DFT results

bare TiN(100), reaction [C6H5N]H* + InCp → [C6H5N]In* + CpH (InCp = (cyclopentadienyl)indium) at a full inhibitor layer of aniline (bound by aniline → C6H6N* + ½ H2; 4.5 per nm²), less one molecule per cell,, 1.78 nm² cell / r2SCAN+rVV10 (remark: not checked against measurements) / ΔETS (vs. separated reactants): 0.86 eV / energy of the adsorbed products relative to the separated reactants: 0.10 eV / net reaction energy with reactants and products at infinite separation: 0.78 eV